Simulation summary

With r2SCAN, we obtain for Zr12ZnAl3 (space group P4/mmm) an energy of formation of -0.27 eV/atom.

With r2SCAN+U, we obtain for BaCd2CoF8 (space group P2/m) a volume of 15.0 Å³/atom.

With r2SCAN+rVV10, we obtain for PbS2 (lead(IV) sulfide) (space group Pnnm) a field gradient Vzz (Pb) of 8.83 ×10²¹ V/m², a field gradient's asymmetry (Pb) of 0.22, a field gradient Vzz (S) of 23.6 ×10²¹ V/m², a field gradient's asymmetry (S) of 0.13, a quadrupole coupling size (S) of 39.7 MHz and a highest NQR line (S) of 19.9 MHz.

With r2SCAN, we obtain for La5MgAl4 (space group P4/mmm) a nearest neighbours (La–Al) of 3.27 Å and a nearest neighbours (La–Mg) of 3.47 Å.

Calculations on ScCrPt6 (space group P4/mmm) with r2SCAN yield a log moment slope with log volume of 0.60 and a hydrostatic bulk modulus of 225 GPa.

With r2SCAN, we obtain for La2Pt3ZnP4 (space group P-4m2) a states at the Fermi level per eV per atom of its element (La 5d) of 0.24, a states at the Fermi level per eV per atom of its element (La 4f) of 0.077, a states at the Fermi level per eV per atom of its element (Pt 5d) of 0.12, a states at the Fermi level per eV per atom of its element (Zn 3d) of 0.010 and a states at the Fermi level per eV per atom of its element (P 3p) of 0.16.

With r2SCAN, we obtain for ZrNbNi6 (space group P-6m2) a states at the Fermi level per eV per atom of its element (Zr 4d) of 0.32, a states at the Fermi level per eV per atom of its element (Nb 4d) of 0.96 and a states at the Fermi level per eV per atom of its element (Ni 3d) of 0.41.

Calculations on Cs4TlCa3F12 (space group Im-3m) with r2SCAN yield an electrons per atom (filled shells, Cs 5p) of 5.9, a band centre from the valence band top (filled shells, Cs 5p) of -7.59 eV, an electrons per atom (filled shells, Tl 6s) of 1.2, a band centre from the valence band top (filled shells, Tl 6s) of -3.86 eV, an electrons per atom (filled shells, Tl 6p) of 0.5 and a band centre from the valence band top (filled shells, Tl 6p) of -5.26 eV.